Calculated properties

At the r2SCAN meta-GGA level, Si: silicon with 1 As, 2 N and 1 H added, in charge state +1, structure 305b42 shows an energy from the start of -1.79 eV.